DFT results

Q: What does HSE06@PBE give for a (100)-oriented ordered Mg₀.₅Zn₀.₅F₂ surface (Cmmm) (d_slab = 12.9 Å)?
A: The calculated direct band gap is 7.222 eV.

Task: estimate the RPBE result for Cs₆TeSF₂ (Fm3̄m) (remark: doubtful: the cell and its end members may not have kept one structure).
Answer: enthalpy of mixing ΔH_mix from the Pm3̄m end members Cs₃TeF and Cs₃SF 6.286 meV atom⁻¹

Q: What does DFT-PBE give for a (112̄0)-oriented CdSnTe₂ surface (R3̄m) (d_slab = 6.7 Å)?
A: The density of electronic states g(E) within roughly 0.2 eV on either side of the Fermi level is 0.337 states/eV per atom.

Q: What does DFT-PBE give for a (110)-oriented ordered Ge₀.₅Si₀.₅O₂ surface (C222₁) (d_slab = 10.1 Å)?
A: The surface formation energy is 0.99 J m⁻².

Q: What does DFT-PBE give for a (112̄0)-oriented ordered Zn₀.₅Hg₀.₅S₀.₅Te₀.₅ surface (R3m) (d_slab = 8.6 Å)?
A: The valence band maximum below the vacuum level is 5.47 eV.

Task: estimate the DFT-PBEsol result for ordered Sn₀.₇₅Si₀.₂₅S₀.₂₅Se₁.₇₅ (P1) (remark: doubtful: it includes the strain energy of another functional's geometry).
Answer: enthalpy of mixing ΔH_mix from the C2 end members Sn₄SSe₇ and Si₄SSe₇ -0.044 meV atom⁻¹

Q: What does RPBE give for a (110)-oriented L21 Co₂VSi surface (d_slab = 4.0 Å)?
A: The magnetization M is 0.22 μB per atom.

Task: estimate the DFT (r2SCAN) result for a neutral V_Mo center (site 2 of 2) in molybdenum mononitride (P6₃/mmc) (32-atom cell, N-rich growth conditions).
Answer: E_form -0.95 eV